[SevenNet-0 (machine-learned potential)] RhCo2Ni [P4mm], neutral Rh-on-Co antisite (next to 8 Co and 4 Ni), 32-atom cell, from the pure elements: defect formation enthalpy ΔH_f = 0.27 eV
[SevenNet-l3i5 (machine-learned potential)] Ti3AgS6 [P-31c], neutral Ag-on-Ti antisite defect (site 1 of 2), 40-atom cell, from the pure elements: defect formation enthalpy ΔH_f = 5.05 eV
[DFT-r2SCAN] Nb2Pd9Sb [P4/mmm], neutral C in an interstitial position, 24-atom cell, from the pure elements: defect formation enthalpy ΔH_f = 1.58 eV
[MACE-MPA-0 (machine-learned potential)] Sc2Zn3Al [P63/mmc], neutral Al-on-Sc antisite defect, 36-atom cell, from the pure elements: defect formation enthalpy ΔH_f = 0.87 eV